Computed values

We ran HSE06 on r2SCAN+rVV10 geometries on a free-standing (101) slab of nonpolar orthorhombic (Pbcn) ZrO₂ with 7 cation layers (indexed on a 5.0 × 5.6 × 5.2 Å cell, bare) (remark: not checked against measurements; the Pbcn crystal isn't quite a minimum) and found that its E_surf (mean of both faces) is 1.5 J m-2, its E − E(bulk monoclinic P21/c) is 641.4 meV per cation and its absolute vacuum-level difference between the two surfaces is 0.66 eV.

We ran HSE06 on r2SCAN+rVV10 geometries on a free-standing (100) film of 6 cation layers cut from non-polar orthorhombic (Pbcn) HfO2 (indexed on a 4.9 × 5.7 × 5.2 Å cell, with 1 H2O taken up on each face per 30 Å² cell) (remark: the same calculation in r2SCAN+rVV10 missed its lab check) and found that its E_surf (mean of both faces, relative to the crystal and free H2O at 0 K) is 0.9 J m-2 and its integral adsorption energy per H₂O, starting from the uncovered film (negative for exothermic uptake) is -1.924 eV.

When an unsupported (001) nanosheet comprising 6 cationic layers of orthorhombic Pca21-Hf₀.₅Zr₀.₅O₂ (polar axis c, Hf and Zr in alternate planes, at -3% biaxial strain, with 1 × (OH⁻ added on the positive face and H⁺ added on the negative face) per 25 Å² cell) is calculated with r2SCAN on r2SCAN+rVV10 geometries (remark: not checked against measurements), the E_surf (mean of both faces, relative to the equally strained crystal and free H2O at 0 K) is 1.3 J m-2, the energy relative to the bulk monoclinic (P21/c) phase without strain and free H2O at 0 K is 497.5 meV per cation and the bulk energy change from the unstrained monoclinic (P21/c) phase to the parent crystal at the slab's strain is 165.9 meV per cation.